{"formula": "(001) surface of Sn-containing Si at +3.5% strain and a relative Cl chemical potential of −0.45 eV", "xc": "VASP (PBE)", "surface formation energy [J m-2]": 0.773, "average surface stress σ_s [N/m]": 0.132, "distance in chemical potential to a phase boundary [eV]": 0.42, "seg. energy [eV]": -0.109}